HSE06 run on W2Pt (I4/mcm) finished: electronic DOS in a window of about ±0.2 eV centered on the Fermi energy = 0.409 states/eV per atom
PBE0 run on GaIn5Sb6 (C222) finished: computed Eg^dir = 0.800 eV